Computed values

formula	symmetry	theory	result	lab value
RhH3	Cmcm	r²SCAN+rVV10	ρ 6.40 g/cm3; E_coh 3.17 eV atom⁻¹; DOS(E_F) 0.164 per eV per atom	-
Co7O8	P1	r²SCAN+U	ρ 4.77 g/cm3; ΔE vs. competing phases 142 meV atom⁻¹; DOS(E_F) 0.15 per eV per atom	-
InSiAsSe	R3m	r²SCAN+rVV10	ρ 4.76 g/cm3; ΔE vs. competing phases 94 meV atom⁻¹; E_coh 3.61 eV atom⁻¹	-
YAcO3	Pnma	r²SCAN	ρ 7.55 g/cm3; ΔE vs. competing phases -12 meV atom⁻¹; E_coh 6.98 eV atom⁻¹	-
Ni2WMoSe4Cl4	P-6m2	r²SCAN+rVV10	ρ 5.87 g/cm3; ΔE vs. competing phases 13 meV atom⁻¹; E_coh 4.25 eV atom⁻¹	-
C1b MgAgAs	-	r²SCAN	ρ 5.56 g/cm3; ΔE vs. competing phases 57 meV atom⁻¹; E_coh 2.87 eV atom⁻¹; DOS(E_F) 0.00 per eV per atom	-
Sc6ZrN7	R-3m	r²SCAN	ρ 4.75 g/cm3; ΔE vs. competing phases 17 meV atom⁻¹; E_coh 6.69 eV atom⁻¹; DOS(E_F) 0.11 per eV per atom	-
chalcopyrite BeSnAs2	-	r²SCAN	ρ 5.18 g/cm3; ΔE vs. competing phases -73 meV atom⁻¹; E_coh 3.45 eV atom⁻¹	-
AgCuSiTe3	Cc	r²SCAN	ρ 5.74 g/cm3; ΔE vs. competing phases 21 meV atom⁻¹; E_coh 3.14 eV atom⁻¹	-
RhTaO4	I41md	r²SCAN	ρ 8.58 g/cm3; ΔE vs. competing phases 12 meV atom⁻¹; E_coh 6.31 eV atom⁻¹	-
CsAgCuVTe4	Pna21	r²SCAN+rVV10	ρ 5.59 g/cm3; ΔE vs. competing phases 32 meV atom⁻¹; E_coh 3.39 eV atom⁻¹	-
KCd2AlTe4	Pmn21	r²SCAN	ρ 4.50 g/cm3; ΔE vs. competing phases 75 meV atom⁻¹; E_coh 2.65 eV atom⁻¹	-
Ru2Si	Pnma	r²SCAN	ρ 9.81 g/cm3; ΔE vs. competing phases 39 meV atom⁻¹; E_coh 6.15 eV atom⁻¹; DOS(E_F) 0.73 per eV per atom	density = 9.75 g/cm³ (orthorhombic)
Li2CuSi	F-43m	r²SCAN	ρ 3.58 g/cm3; ΔE vs. competing phases -15 meV atom⁻¹; E_coh 3.21 eV atom⁻¹; DOS(E_F) 0.25 per eV per atom	-
Cs2BiSb	P21/c	r²SCAN+rVV10	ρ 5.26 g/cm3; ΔE vs. competing phases 2 meV atom⁻¹; E_coh 2.30 eV atom⁻¹	-
Sr3In4Ga2As6	P2/m	r²SCAN	ρ 5.37 g/cm3; ΔE vs. competing phases 26 meV atom⁻¹; E_coh 3.30 eV atom⁻¹	-
Ca2InPb	Fm-3m	r²SCAN	ρ 5.70 g/cm3; ΔE vs. competing phases 51 meV atom⁻¹; E_coh 2.95 eV atom⁻¹; DOS(E_F) 0.53 per eV per atom	-
příbramite (CuSbSe2)	Pnma	r²SCAN+rVV10	ρ 6.09 g/cm3; ΔE vs. competing phases 84 meV atom⁻¹; E_coh 3.24 eV atom⁻¹	-
BaTi4V6O24	R-3	r²SCAN+U	ρ 3.17 g/cm3; ΔE vs. competing phases 6 meV atom⁻¹	-
ZnBe31O32	I-4m2	r²SCAN	ρ 3.19 g/cm3; ΔE vs. competing phases 23 meV atom⁻¹; E_coh 6.20 eV atom⁻¹	-
TlCuZn2As2S6	I222	r²SCAN	ρ 4.66 g/cm3; E_coh 3.21 eV atom⁻¹	-
HfTi2SnO7	Cm	r²SCAN	ρ 6.08 g/cm3; ΔE vs. competing phases 116 meV atom⁻¹; E_coh 6.52 eV atom⁻¹	-
RbZn13	Fm-3c	r²SCAN	ρ 6.82 g/cm3; E_coh 1.50 eV atom⁻¹; DOS(E_F) 0.14 per eV per atom	-
Al4Zr3O12	P4/nbm	r²SCAN	ρ 4.29 g/cm3; ΔE vs. competing phases 93 meV atom⁻¹; E_coh 6.86 eV atom⁻¹	-